Calculated properties

- La1 P1 Rh1 [I4$_1$md]: DFT (r2SCAN) pressure dependence ∂ν$_i$/∂P of the highest-frequency vibration 4.6 cm-1/GPa, −∂ln ν/∂ln V for the topmost phonon mode 1.81, minimum mode Grüneisen parameter for frequencies at or above 50 cm-1 1.0, B$_0$ 123 GPa